DFT results

Ni in place of one Si atom in the top plane of the Si-terminated C54-TiSi2(111) surface, axes a < b < c / rev-vdW-DF2 (remark: the clean surface is partly reconstructed) / height h of Ni above the top atoms of the bare surface: -0.22 Å / Δr(Ni) relative to the lattice site: 0.32 Å / r(Ni–nearest Si): 2.16 Å / r(Ni–nearest Ti): 2.55 Å / q_Bader(Ni): -0.84 e / maximum host-atom displacement Δr_max: 0.20 Å
Si-terminated MnP-type RhSi(011) with Ni substituted for one Rh atom 0.5 Å below the surface, axis convention b < a < c / rev-vdW-DF2 / height h of Ni above the top atoms of the bare surface: -0.63 Å / Δr(Ni) relative to the lattice site: 0.11 Å / r(Ni–nearest Si): 2.30 Å / r(Ni–nearest Rh): 2.72 Å / q_Bader(Ni): -0.33 e / maximum host-atom displacement Δr_max: 0.06 Å
Ni substituting for one Nb atom at a depth of 4.1 Å in Si-terminated NbSi2(10-12) / rev-vdW-DF2 / height h of Ni above the top atoms of the bare surface: -4.25 Å / Δr(Ni) relative to the lattice site: 0.19 Å / r(Ni–nearest Si): 2.54 Å / q_Bader(Ni): -0.16 e / maximum host-atom displacement Δr_max: 0.14 Å
Ni in place of one Ti atom 4.0 Å below the Al-terminated Al3Ti(110) surface / rev-vdW-DF2 / height h of Ni above the top atoms of the bare surface: -4.15 Å / Δr(Ni) relative to the lattice site: 0.13 Å / r(Ni–nearest Al): 2.53 Å / q_Bader(Ni): -0.98 e / maximum host-atom displacement Δr_max: 0.09 Å